Simulation summary

| compound | space group | system | method | remark | result |
|---|---|---|---|---|---|
| zinc-blende BP | F-43m, cubic | Ti-for-B substitution (Ti_B), q = +1, Ti displaced from the lattice site after relaxation | PBEsol | from a small supercell, whose images affect the defect strongly | on-site force constant of Ti (softest direction) 6.9 eV/Å²; on-site force constant of Ti (intermediate direction) 24.5 eV/Å²; on-site force constant of Ti (stiffest direction) 24.5 eV/Å² |
| diamond cubic Si | Fd-3m | Ti on Si's site, neutral | r2SCAN | - | on-site force constant of Ti (in any direction) 10.9 eV/Å² |
| 3C-SiC | - | Ti-for-C substitution (Ti_C), net charge +2, off-centre Ti in the optimised geometry, akin to an interstitial with an adjacent vacancy | r2SCAN | - | on-site force constant of Ti (softest direction) 23.6 eV/Å²; on-site force constant of Ti (intermediate direction) 32.7 eV/Å²; on-site force constant of Ti (stiffest direction) 32.7 eV/Å² |